* zinc-blende silicon carbide, 8 GPa: PBE Poisson's ratio (Hill average) 0.185, longitudinal speed of sound in a polycrystal 12.36 km/s, transverse speed of sound in a polycrystal 7.684 km/s, elastic Debye temperature 1165 K; vs experiment: SiC (3C (β), F-43m) at ambient pressure: Poisson's ratio 0.14; SiC (3C, F-43m) at ambient pressure: Debye temperature 1200 K (quoted as acoustic-phonon Debye temperature, approximate); SiC (cubic, F-43m) at ambient pressure: longitudinal speed of sound 11.2 km/s; SiC (phase not stated) at ambient pressure: transverse speed of sound 7.27 km/s
* LiGa (space group Fd-3m): PBEsol (remark: doubtful) phonon-limited resistivity at 300 K 36.4 μΩ cm
* titanium orthosilicate (space group I-4m2): r²SCAN (remark: doubtful: the cell's symmetry or starting geometry may have kept it from a lower structure) hole mass (harmonic mean over directions) 1.651 m_e
* ordered TlIn0.5Ga0.5Se2 (space group I-42m): HSE06@PBE computed band gap 0.87 eV